## one O atom on free-standing graphene with a divacancy whose 4 rim atoms are replaced by O, at the transition state for passing through
r²SCAN+rVV10 results
remark: bonds of the sheet break open; changing places with one of the sheet's atoms may be far easier; changing places with one of the sheet's atoms is probably far easier
total spin magnetic moment: 0.00 μB